Calculated properties

## (110) zinc blende gallium nitride surface, 8.0 Å thick layer
HSE06@PBE results
CBM depth below vacuum: 4.04 eV
observed: GaN (wurtzite, P63mc): electron affinity = 4.1 eV (298 K)